{"formula": "bare Ru(0001) surface", "case": "tricarbonyl(trimethylenemethane)ruthenium adsorbed on a full inhibitor layer of C6H6 (bound by C6H6 → C6H6*; 2.5 per nm²), 1.57 nm² periodic slab model", "xc": "optB88-vdW//r2SCAN+rVV10", "remark": "not checked against measurements", "non-dissociative adsorption energy (negative if bound) [eV]": -0.62}
{"formula": "antipolar orthorhombic (Pbca) ZrO2 with Sc on 6.25% of the cation sites and compensating vacancies on 1.56% of the O sites", "case": "clamped to the polar phase's (001) plane at 0% biaxial strain, in its own lowest orientation, one quasi-random Zr30Sc2O63 cell", "xc": "LDA", "remark": "not checked against measurements", "pseudocubic short-axis length [Å]": 4.996, "middle pseudocubic lattice parameter [Å]": 5.015, "maximum pseudocubic lattice parameter [Å]": 5.201}
{"formula": "bixbyite diindium trioxide", "case": "V_In–Zn_In center, charge -1, spin 1/2, on the In site with 6 O at a mean 2.18 Å and the In site with 6 O at a mean 2.19 Å, about C1 symmetry, nucleus: O with 1 Zn at 2.13 Å and 3 In at 2.17 to 2.20 Å, 2.88 Å from the atom with the most spin", "xc": "r2SCAN on HSE06 geometries", "atomic spin population (Voronoi partitioning) [electrons]": 0.017}
{"formula": "bare Cu(111) surface", "case": "tetrakis(dimethylamido)hafnium adsorbed on a full inhibitor layer of CF3COOH (bound by CF3COOH → C2O2F3* + ½ H2; 6.1 per nm²), 1.48 nm² periodic slab model", "xc": "transition-state theory on r2SCAN+rVV10", "remark": "not checked against measurements; the adsorbed precursor is ionized, so this holds only at about one per cell; with estimated vibrations", "Arrhenius desorption activation energy of the intact molecule at 250 °C [eV]": 0.89, "base-10 logarithm of the Arrhenius A factor for non-dissociative desorption in s⁻¹ at 250 °C": 19.1, "log10[k_des,mol (s⁻¹)] at 150 °C": 8.4, "log10[k_des,mol (s⁻¹)] at 250 °C": 10.5, "log10[k_des,mol (s⁻¹)] at 350 °C": 11.9}
{"formula": "hydroxyl-terminated monoclinic HfO2(-111) with 2.3 terminal and 2.3 bridged OH per nm²", "case": "band of the bend of OH bonded to two Hf and Mo (the higher in wavenumber of 2 such; one mode per cell) at the reacting site after the step Mo(CO)6 → Mo(CO)5* + CO, slab model with a cell area of 1.3 nm²", "xc": "r2SCAN+rVV10", "remark": "such values missed their lab check in r2SCAN+rVV10; the product may have lower forms", "ν̃_harm [cm⁻¹]": 1249, "ω_harm (D in place of H) [cm⁻¹]": 900}
{"formula": "clean MgO(100) surface", "case": "Ti atom (bonded to 4 N, and to O of the surface) of intact adsorbed Ti(NMe2)4, coverage 0.71 × 10¹⁴ cm⁻²", "xc": "r2SCAN+rVV10", "distance from Ti to its nearest bonded N neighbour [Å]": 1.96, "longest Ti–N bond length [Å]": 2.05, "bond length between adsorbate Ti and surface O [Å]": 2.19, "height relative to the topmost heavy atom of the surface before adsorption [Å]": 2.5}
{"formula": "bare TiN(100)", "case": "reaction BuPO3H2 → O2P(OH)Bu* + H* (by O-H scission, with the H going to the surface's N; BuPO3H2 = butylphosphonic acid), 1.16 nm² cell, gas at 10 Pa", "xc": "transition-state theory on optB88-vdW//r2SCAN+rVV10", "remark": "r2SCAN+rVV10 missed its lab check on sticking probabilities; no saddle was found; the adsorbed molecule has all but reacted; the product can fall back, so it assumes a further step that takes 1 s", "log10 of the net rate per site in s⁻¹ at 150 °C, for this reaction in the absence of competing ones": 4.3, "log10 of the net rate per site in s⁻¹ at 250 °C, for this reaction in the absence of competing ones": 4.3, "log10 of the net rate per site in s⁻¹ at 350 °C, for this reaction in the absence of competing ones": 3.9, "log10 of the net rate per site in s⁻¹ at 450 °C, for this reaction in the absence of competing ones": 1.5}
{"formula": "In-Zn-O in the amorphous phase (In:Zn at. ratio 1:2)", "case": "In atom (with a share of the trapped electrons; neighbours O at 2.12, 2.13, 2.25, 2.40 and 2.57 Å; nearest metal Zn at 2.68 Å; 3.93 Å from the defect) at interstitial H (charge -1; as a hydroxyl; nearest metals Zn at 2.4 Å, In at 2.4 Å, In at 2.8 Å, Zn at 3.0 Å and In at 3.0 Å)", "xc": "LAK on r2SCAN geometries", "remark": "such values missed their lab check, which had only other elements; a learned potential made the glass; it may ionize in a larger cell; metals trap two of the electrons, and in HSE06 such forms are almost never as stable as charge +1; the sign means little, as η is near 1", "C_Q(¹¹⁵In) [MHz]": -227, "quadrupolar asymmetry parameter ηQ": 0.90}
{"formula": "initially bare Si(100), with buckled dimers (p(2×2)), after adsorbing 1.7 Br per nm²", "case": "1.18 nm² cell", "xc": "RPBE//r2SCAN+rVV10", "remark": "r2SCAN+rVV10 missed its lab check on level shifts", "vacuum level offset between the modified and unmodified surfaces (modified minus unmodified), referenced to the bulk-like region of the slab [eV]": 0.20}
{"formula": "low-density a-InGaZnO4 model with ρ = 4.75 g·cm⁻³", "case": "Zn atom (neighbours O at 1.81, 1.86 and 2.03 Å; nearest metal In at 3.13 Å; 2.93 Å from the defect) at an O vacancy (charge +2; the missing O was bonded to 2 In, 1 Ga and 1 Zn; nearest metals Ga at 2.1 Å, In at 2.2 Å, In at 2.7 Å, Zn at 2.9 Å and Ga at 3.1 Å)", "xc": "LAK ΔSCF on r2SCAN geometries", "remark": "not checked against measurements; a learned potential made the glass; includes a lasting rearrangement of the glass; without the cell's charged background, about 0.2 eV higher per unit of positive charge", "ΔBE(Zn 2p) relative to the Zn mean in the defect-free film [eV]": 0.86}
{"formula": "AlMe3 adsorbed on hydroxylated α-Al2O3(1-102), with 4.1 terminal OH and 4.1 bridging OH per nm²", "case": "0.82 intact molecules per nm²", "xc": "rev-vdW-DF2//r2SCAN+rVV10", "remark": "not checked against measurements; at best metastable, as a reacted form is lower in r2SCAN+rVV10", "adsorption energy with respect to half a free trimethylaluminum dimer [eV]": -1.10}
{"formula": "gas-phase insertion reaction of SiCl2 with AlF3 giving Al(SiCl2F)F2", "xc": "ωB97X-D3(BJ)", "reacting Al-F bond length in reactant 1 [Å]": 1.64, "MBO of the reacting Al–F bond in reactant 1": 1.15, "Al partial charge in the first reactant (Hirshfeld scheme) [e]": 0.86}
{"formula": "NiCl2(10-14)", "case": "reaction Ni* + 2 Cl* + 2 CNCH3(g) → Ni vacancy + NiCl2(CNCH3)2(g) at a top Ni atom (originally bonded to 5 Cl), in-plane supercell area: 1.44 nm2", "xc": "ωB97M-V//r2SCAN+rVV10", "remark": "not checked against measurements; another spin state is close in energy", "net reaction energy per atom removed [eV]": 1.33}
{"formula": "gaseous TiFCl", "case": "name: chlorofluorotitanium", "xc": "ωB97M-V//ωB97X-D3(BJ)", "IE_v [eV]": 8.20}
{"formula": "dissociative ionization of gas-phase MnS2 by electron impact to give MnS⁺ + S + 2e⁻", "xc": "B2GP-PLYP-D3(BJ)//ωB97X-D3(BJ)", "remark": "not checked against measurements", "thermochemical reaction threshold ΔE(0 K) [eV]": 10.80}
{"formula": "gas-phase reaction Zr(vinyl)(OMe)3 → ZrH(OMe)3 + C2H2", "xc": "ωB97M-V//PBE0-D3(BJ)", "remark": "not checked against measurements", "reaction enthalpy at 298 K [kJ mol⁻¹]": 174.0, "ΔGr at 298 K and 1 bar [kJ mol⁻¹]": 135, "ΔGr at 500 K and 1 bar [kJ mol⁻¹]": 106, "ΔGr at 700 K and 1 bar [kJ mol⁻¹]": 76}
{"formula": "amorphous InGaZnO_x (In/Ga/Zn molar ratio 1/4/1)", "case": "Ga atom (neighbours O at 1.82, 1.87 and 1.94 Å; H at 1.56 Å; nearest metal Zn at 3.02 Å; 1.56 Å from the defect) at an O vacancy holding two H (charge +2; as one H on metal and a hydroxyl; the missing O was bonded to 3 Ga; nearest metals Ga at 1.8 Å, Ga at 2.4 Å, Ga at 2.8 Å, Ga at 2.9 Å and Ga at 3.1 Å)", "xc": "HSE06 on r2SCAN geometries", "remark": "such values missed their lab check; a learned potential made the glass; the sign means little, as η is near 1", "C_Q (e²qQ/h) of ⁷¹Ga [MHz]": -26.4, "quadrupolar asymmetry parameter ηQ": 0.97}
{"formula": "gas-phase dissociative ionization e⁻ + TaEtCl2 → TaEtCl + Cl⁺ + 2 e⁻", "xc": "ωB97M-V//ωB97X-D3(BJ)", "remark": "not checked against measurements; a ground state's spin is unsure", "thermochemical reaction threshold ΔE(0 K) [eV]": 17.65}
{"formula": "monoclinic zirconium(IV) oxide", "sg": "P2_1/c", "case": "Rh_Zr center, spin magnetic moments of 0 and 1 μB in charge states -1 and -2, respectively", "xc": "HSE06", "remark": "one charge is never the lowest (negative U); such values missed their lab check", "relaxation energy in charge state -1, from the equilibrium geometry of charge state -2 [eV]": 1.38, "mean number of phonons emitted (Huang–Rhys factor) on relaxing in charge state -1 from the charge -2 geometry": 29, "effective phonon energy at charge -1, -1/-2 configuration coordinate [meV]": 42, "relaxation energy in charge state -2, from the equilibrium geometry of charge state -1 [eV]": 1.21, "mean number of phonons emitted (Huang–Rhys factor) on relaxing in charge state -2 from the charge -1 geometry": 29, "effective phonon energy at charge -2, -1/-2 configuration coordinate [meV]": 36}
{"formula": "clean InP(110) surface", "case": "C atom (in C6H18HfN3; bonded to 3 H and N; one of 6 alike) of the adsorbed product of the step Hf(NMe2)4 → Hf(NMe2)3* + NMe2*, coverage 0.68 × 10¹⁴ cm⁻²", "xc": "r2SCAN ΔSCF on r2SCAN+rVV10 geometries", "remark": "not checked against measurements; the product may have lower forms", "ΔEB(C 1s) vs. C bonded to 3 H and 1 N in Hf(NMe2)4(g) [eV]": -0.04, "initial-state component of the C 1s XPS chemical shift with respect to C bonded to 3 H and N in gaseous tetrakis(dimethylamido)hafnium [eV]": 1.16, "final-state contribution to the C 1s binding energy shift relative to C bonded to 3 H and N in gas-phase Hf(NMe2)4 [eV]": -1.20}
{"formula": "a-SiO2/a-InGaZnO4 interface with a nearby oxygen vacancy", "case": "interface 1, depth 0.8 Å into a-InGaZnO4, CN(Ga) = 1, CN(In) = 1, CN(Si) = 1, Fermi energy at the a-InGaZnO4 VBM, molecular O2 as reference", "xc": "r2SCAN", "remark": "one site in one model; a lower structure may be missing; not checked against measurements", "E_form(q = +2) [eV]": 0.70}
{"formula": "bare Mo(110) surface", "case": "reaction SiH3(NiPr2) → SiH2(NiPr2)* + H* (SiH3(NiPr2) = (diisopropylamino)silane) at a full inhibitor layer of butanethiol (bound by BuSH → C4H9S* + ½ H2; 5.9 per nm²), less one molecule per cell,, surface cell area 1.54 nm², p = 10 Pa", "xc": "transition-state theory on rev-vdW-DF2//r2SCAN+rVV10", "remark": "not checked against measurements; from a constrained structure, not a true saddle; other bonds change too; the top may be a constrained point on the way into the layer; with estimated vibrations", "log10 of the reverse rate constant in s⁻¹ at 250 °C": -0.1}
{"formula": "BOC(CF3)(CHC(CF3)(O))* dissociation to B* + hfac* on the (211) facet of rhodium", "case": "hfac: hexafluoroacetylacetonate", "xc": "harmonic transition-state theory on r2SCAN+rVV10//rev-vdW-DF2", "remark": "the same calculation in rev-vdW-DF2 missed its lab check on barriers; the barrier may be too low, as DFT didn't follow the whole path; the slab's lower magnetic state isn't used", "decadic logarithm of the forward rate coefficient in s⁻¹ at 200 °C": -2.6, "decadic logarithm of the forward rate coefficient in s⁻¹ at 300 °C": 0.2, "decadic logarithm of the forward rate coefficient in s⁻¹ at 400 °C": 2.2, "log10 of the reverse rate coefficient in s⁻¹ per surface site at 300 °C, for unit coverages of the reacting species": 3.9}
{"formula": "interstitial H atom in the vicinity of the a-HfO2/a-InGaZnO4 interface", "case": "5.8 Å into the amorphous InGaZnO4 from interface 1, bonded to 1 O at charge +1, bonded to 1 Ga + 1 In + 1 Zn at charge -1", "xc": "HSE06", "remark": "one site in one model; one charge is only metastable; the glass itself may hold the carrier; this method missed its lab check; includes rebonding", "mass-weighted distortion ΔQ (+1/-1) [amu^½ Å]": 15.5}